Simulation summary

With DFT-PBEsol, we obtain for the band of the O-H stretch of OH bonded to Si (mixed with the O-H stretch of weakly hydrogen-bonded OH bonded to Si; the lower in wavenumber of 2 such; one mode per cell) at the reacting site before the step La-O-H* + HfCl4 → La-O-HfCl3* + HCl (earlier: LaCp3 binds at O-H and loses Cp as CpH, then H2O replaces the grafted group's Cp with OH, releasing CpH (twice)) on hydroxylated α-cristobalite SiO₂(101) (single silanols, 4.9 OH/nm²) (1.6 nm² cell) (remark: not checked against measurements; other bonds also changed, which the equation doesn't show; rough, from few k-points) an in-plane IR intensity per cell (x + y) of 130 km/mol.
With DFT-PBEsol, we obtain for the band of the symmetric Al-O stretch of O bonded to three Al (mixed with the rock of CH3 bonded to Al; one mode per cell) at the reacting site after the step O-SiMe3* + AlMe3 → O-AlMe2* + SiMe4 (earlier: SiMe3(NMe2) binds at O-H and loses NMe2 as HNMe2) on hydroxyl-terminated α-Al₂O₃(0001) (15.3 μ-OH/nm²) (1.4 nm² cell) (remark: not checked against measurements; the product may have lower forms; less sure, as it couples to atoms that were held) an infrared intensity per cell for polarization perpendicular to the surface of 1.0 km/mol.
Calculations on the band of the Ge-H stretch of GeH2 bonded to two Si (the lower in wavenumber of 2 such; one mode per cell) at the reacting site before the step Cl* + H* → HCl(g) (with both atoms from the first of two neighbouring top atoms that aren't dimerised (SiH-Cl and GeH-H); each site atom also has an outer H) on (2×1) Si(001) with H termination everywhere else (2.4 nm² cell) with DFT-PBEsol (remark: not checked against measurements) yield an infrared intensity per cell for polarization perpendicular to the surface of 4.5 km/mol.
Calculations on the band of the umbrella of CH3 bonded to N (mixed with the antisymmetric deformation of CH3 bonded to N; 7 modes per cell) at the reacting site after the step Hf(NMe2)4 → Hf(NMe2)3* + NMe2* on Ru(0001) with hcp-site O at one-quarter-monolayer coverage in a (2×2) arrangement (1.0 nm² cell) with r2SCAN+rVV10 (remark: not checked against measurements; the product may have lower forms) yield an infrared intensity per cell for polarization perpendicular to the surface of 1.3 km/mol.
Calculations on the band of the N-H stretch of hydrogen-bonded NH bonded to two Si (the lower in wavenumber of 2 such; one mode per cell) at the reacting site before the step N-H* + N-Hf(NH2)3* → (N)2Hf(NH2)2* + NH3 (earlier: HfCl4 binds at N-H and loses Cl as HCl, then NH3 replaces the grafted group's Cl with NH2, releasing HCl (three times)) on β-Si₃N₄(0001) surface terminated with 6.0 NH₂ and 6.0 NH per nm² (1.5 nm² cell) with DFT-PBEsol (remark: not checked against measurements; rough, from few k-points) yield an in-plane IR intensity per cell (x + y) of 1700 km/mol.
With DFT-PBEsol, we obtain for the band of the rock of CH3 bonded to N (the 2nd highest in wavenumber of 3 such; 3 modes per cell) at the reacting site after the step O-H* + Hf(NMe2)4 → O-Hf(NMe2)3* + HNMe2 on (2×1)-reconstructed Ge(100) surface with each dimer capped by one OH and one H and all OH on the same side of the row (1.3 nm² cell) (remark: not checked against measurements; another conformer than in r2SCAN+rVV10; the product may have lower forms) an infrared intensity per cell for polarization perpendicular to the surface of 2.4 km/mol.
With r2SCAN+rVV10, we obtain for the band of the O-H stretch of OH bonded to two Zn (one mode per cell) at the reacting site before the step O-H* + HfCl4 → O-HfCl3* + HCl on amorphous InGaZnO₄ with 6.9 OH/nm² (1.2 nm² cell) (remark: not checked against measurements; one small patch, and a learned potential made the glass) an infrared intensity per cell for polarization perpendicular to the surface of 14 km/mol.
With DFT-PBEsol, we obtain for the band of the scissor of SH2 bonded to Zn (the higher in wavenumber of 2 such; one mode per cell) at the reacting site after the step S-H* + SiMe3(NMe2) → S-SiMe3* + HNMe2 on sphalerite-type ZnS(110) with a 2:1 mix of molecular and dissociated (SH + H) H₂S, totaling one molecule per surface Zn (1.2 nm² cell) (remark: not checked against measurements; the product may have lower forms; rough, from few k-points) an in-plane IR intensity per cell (x + y) of 86 km/mol.
Calculations on the band of the O-H stretch of OH bonded to Hf (one mode per cell) at the reacting site before the step O-H* + GaEt3 → O-GaEt2* + C2H6 on hydroxylated (1̄11)-oriented monoclinic HfO₂ surface with 2.3 × 10¹⁴ terminal and 2.3 × 10¹⁴ bridging OH per cm² (1.3 nm² cell) with DFT-PBEsol (remark: not checked against measurements) yield an infrared intensity per cell for polarization perpendicular to the surface of 10 km/mol.
With rev-vdW-DF2, we obtain for the band of the rock of CH3 bonded to C (mixed with the wag of CH2 bonded to C and Zn; the 4th highest in wavenumber of 5 such; 2 modes per cell) at the reacting site after the step ZnEt2 → ZnEt* + Et* on clean Mo(110) surface (1.1 nm² cell) (remark: not checked against measurements; the product may have lower forms) an infrared intensity per cell for polarization perpendicular to the surface of 0.7 km/mol.
Calculations on the band of the Mo-O stretch of O bonded to two Ga and Mo (mixed with the Ga-O stretch of O bonded to two Ga and Mo; skeletal bend at Ga bonded to five O; one mode per cell) at the reacting site after the step MoO2Cl2 → MoO2Cl* + Cl* on bare β-Ga2O3(010) (1.4 nm² cell) with DFT-PBEsol (remark: not checked against measurements; other bonds also changed, which the equation doesn't show; the product may have lower forms) yield an infrared intensity per cell for polarization perpendicular to the surface of 18 km/mol.
Calculations on the band of the antisymmetric Ti-N stretch of N bonded to Mo and five Ti (mixed with the N-Mo stretch of Mo bonded to Cl, N and two O; the higher in wavenumber of 2 such; one mode per cell) at the reacting site after the step MoO2Cl2 → MoO2Cl* + Cl* on bare TiN(100) (1.2 nm² cell) with rev-vdW-DF2 (remark: not checked against measurements; the product may have lower forms) yield an infrared intensity per cell for polarization perpendicular to the surface of 0.1 km/mol.